First-principles data

r2SCAN predicts that 3C-SiC (F-43m) with Mg on 3.12% of the Si sites (1.5×10²¹ cm⁻³) (periodic array of neutral dopants, at the undoped r2SCAN lattice) (remark: not checked against measurements) has a mean linear lattice strain if the cell were freed of 0.367 %, a linear lattice strain per dopant density of 2.43 Å³ and a calculated change in the band gap from the dopants' lattice strain alone of 0.007 eV.

r2SCAN predicts that InGaZnO4 in the R3m structure with 11.1% Ce occupancy of the In positions (dopant density 1.4×10²¹ cm⁻³) (crystal with separate Ga and Zn layers, periodically repeated neutral dopants, lattice parameters fixed at the undoped r2SCAN values) (remark: not checked against measurements) has a mean linear lattice strain if the cell were freed of 0.450 %, a lattice strain along c if the cell were freed of -0.095 %, a lattice strain perpendicular to c if the cell were freed of 0.723 %, a linear lattice strain per dopant density of 3.30 Å³ and a calculated change in the band gap from the dopants' lattice strain alone of -0.038 eV.